Crystal, Symmetry, Method, G_VRH [GPa], Hill-averaged Young's modulus [GPa], c11 [GPa], c12 [GPa], c13 [GPa], c33 [GPa]
RuRh₅, P4/mmm, PET-OMAD-S (machine-learned potential), 186.0, 457.9, 557.8, 118.5, 177.9, 486.7